Calculated properties

amorphous In-Ga-Zn oxide (In:Ga:Zn = 3:2:1), O atom (neighbours Ga at 1.90 Å (which has 5 O), Zn at 1.97 Å (4 O), In at 2.19 Å (6 O), In at 2.23 Å (6 O)), defect-free, quenched sample 8 by r2SCAN (remark: not checked against measurements; a learned potential made the glass) => initial-state O 1s binding-energy shift (relative to its element's mean in the defect-free film) 0.40 eV
amorphous phase of In-Ga-Zn-O with 2:3:1 cation stoichiometry, O atom (bonded to 1 In, 1 Ga and 1 Zn; 4.00 Å from the defect) at interstitial H (charge +1; as a hydroxyl; nearest metals Ga at 2.4 Å, Ga at 2.6 Å, In at 2.7 Å, Ga at 2.8 Å and Ga at 3.0 Å) by r2SCAN (remark: not checked against measurements; a learned potential made the glass; without the cell's charged background, about 0.2 eV higher per unit of positive charge; with the core hole its sign may differ) => initial-state O 1s binding-energy shift (relative to its element's mean in the defect-free film) 0.18 eV, initial-state O 1s binding-energy shift (relative to the same atom without the defect) -0.04 eV
amorphous In-Ga oxide (In:Ga = 1:2), O atom (bonded to 2 In and 2 Ga; 3.40 Å from the defect) at interstitial H (charge +1; as a hydroxyl; nearest metals Ga at 2.3 Å, Ga at 2.5 Å, Ga at 2.6 Å, In at 2.8 Å and In at 2.9 Å) by r2SCAN (remark: not checked against measurements; a learned potential made the glass; without the cell's charged background, about 0.2 eV higher per unit of positive charge; with the core hole its sign may differ) => initial-state O 1s binding-energy shift (relative to its element's mean in the defect-free film) -0.38 eV, initial-state O 1s binding-energy shift (relative to the same atom without the defect) 0.18 eV
amorphous Ga-Zn-O with Ga:Zn = 1:5, O atom (bonded to 4 Zn; 3.60 Å from the defect) at an O vacancy holding one H (charge -1; as H on metal; the missing O was bonded to 1 Ga and 2 Zn; nearest metals Ga at 1.5 Å, Zn at 1.5 Å, Zn at 1.9 Å, Zn at 3.1 Å and Zn at 3.2 Å) by r2SCAN (remark: not checked against measurements; a learned potential made the glass; it may ionize in a larger cell; metals trap two of the electrons, and in HSE06 such forms are almost never as stable as charge +1; without the cell's charged background, about 0.2 eV higher per unit of positive charge; with the core hole its sign may differ) => initial-state O 1s binding-energy shift (relative to its element's mean in the defect-free film) -0.60 eV, initial-state O 1s binding-energy shift (relative to the same atom without the defect) -0.03 eV